Crystal, Space group, System, Functional, Remark, Result
NbMg₅O₆, C2/m, -, WC, -, DOS near E_F (about ±0.4 eV) 0.569 states/eV per atom
C54 titanium disilicide, -, "Li_{Ti}, 8.33% Li", r2SCAN-L, -, DOS near E_F (about ±0.4 eV) 0.388 states/eV per atom
Hf₆N₂O, P-31m, "neutral V_{Hf}, 27-atom cell", r2SCAN-L, -, DOS near E_F (about ±0.4 eV) 0.614 states/eV per atom
GaAgSc, P-6m2, "neutral V_{Sc}, 36-atom cell", r2SCAN+SOC, -, DOS near E_F (about ±0.4 eV) 0.527 states/eV per atom
Ti2RhCo5, I4/mmm, "neutral Co-on-Ti antisite, 32-atom cell", DFT-r2SCAN, -, DOS near E_F (about ±0.4 eV) 0.694 states/eV per atom; degree of spin polarisation around E_F -80.02 %; cell spin magnetic moment 26.66 μ_B; maximum local spin moment 2.092 μ_B
CrZrB, P4/nmm, "neutral V_{Cr}, 24-atom cell", DFT-PBEsol, -, DOS near E_F (about ±0.4 eV) 0.829 states/eV per atom
Zn₃Zr₂Sc, P4/mmm, "neutral V_{Zr}, 24-atom cell", r2SCAN+rVV10, -, DOS near E_F (about ±0.4 eV) 0.756 states/eV per atom
Ti2Nb3Ge3, P63/mcm, "Hf substituting for Ti, 1 in 8", r2SCAN-L, -, DOS near E_F (about ±0.4 eV) 0.877 states/eV per atom
Al₄ZnCu₃La₂, P-4m2, "neutral V_{Al} (site 3 of 3), 30-atom cell", DFT-PBEsol, -, DOS near E_F (about ±0.4 eV) 0.653 states/eV per atom
K2Hf2BrCl5, Amm2, -, DFT-r2SCAN, doubtful, DOS near E_F (about ±0.4 eV) 0.342 states/eV per atom
211 MAX phase AlTa₂C, -, "Hf_{Ta}, 1 in 16", r2SCAN+SOC, -, DOS near E_F (about ±0.4 eV) 0.279 states/eV per atom
Ti11Sb5, C2, "neutral N interstitial, 32-atom cell", DFT-PBEsol, -, DOS near E_F (about ±0.4 eV) 0.952 states/eV per atom